tetragonal P4mm PbTiO3(001) ferroelectric capacitor with Ir(001) electrodes under short-circuit boundary conditions, 16 cation planes thick, ending in TiO2 below and PbO above, fcc Ir strained to fit the film, abrupt single-domain model, at the top electrode by RPBE on r²SCAN+rVV10 geometries (remark: the same calculation in r2SCAN+rVV10 missed its lab check; carriers spilled into the film in r2SCAN+rVV10, so barriers and fields reflect a pinned band edge, not the interface; includes any change in the interface's bonding) => ΔφBn on switching P from pointing toward the electrode to pointing away from it -0.21 eV